| crystal | space group | case | method | remark | result |
|---|---|---|---|---|---|
| Ti2NbAl3 | P-3m1 | - | GGA-PBE | - | density of states within about 0.2 eV of the Fermi energy 0.646 states/eV per atom |
| rock-salt AlAs | Fm-3m | (001) surface, 15.8 Å film | GGA-PBE | - | density of states within about 0.2 eV of the Fermi energy 0.419 states/eV per atom |
| Fe4Co | C2/m | (100) surface, 3.5 Å slab | GGA-PBE | doubtful | density of states within about 0.2 eV of the Fermi energy 2.055 states/eV per atom |
| hexagonal niobium disilicide | - | - | GGA-PBEsol | - | density of states within about 0.2 eV of the Fermi energy 0.393 states/eV per atom |
| Mg5Ge | R32 | (10-10) surface, 9.4 Å film | GGA-PBEsol | - | density of states within about 0.2 eV of the Fermi energy 0.398 states/eV per atom |
| Ta3Cu | Pm-3m | (111) surface, 9.3 Å slab | r2SCAN meta-GGA | - | density of states within about 0.2 eV of the Fermi energy 1.129 states/eV per atom |
| HfTaC2 | P4/mmm | (110) surface, 4.5 Å slab | GGA-PBE | - | density of states within about 0.2 eV of the Fermi energy 0.287 states/eV per atom |
| CaBGeP | - | film, in (100) orientation,, film thickness ~8 Å, plane indexed on the ordered lattice, Si replacing the outermost Ge atoms | GGA-PBEsol | - | density of states within about 0.2 eV of the Fermi energy 0.254 states/eV per atom |
| NiFe | R-3m | (11-20) surface, 7.4 Å slab | GGA-PBEsol | - | density of states within about 0.2 eV of the Fermi energy 1.022 states/eV per atom; spin polarization near the Fermi level -67.79 %; largest atomic spin magnetic moment 2.917 μB |
| LiNbO3-type lithium osmate | - | (11-20) surface, 10.1 Å slab | GGA-PBEsol | - | density of states within about 0.2 eV of the Fermi energy 0.454 states/eV per atom |
| aluminium antimonide (AlSb) | Cmcm | (110) surface, 8.4 Å slab | DFT-LDA | - | density of states within about 0.2 eV of the Fermi energy 0.379 states/eV per atom |
| HfWO4 | Cmmm | - | r2SCAN meta-GGA | - | density of states within about 0.2 eV of the Fermi energy 0.758 states/eV per atom |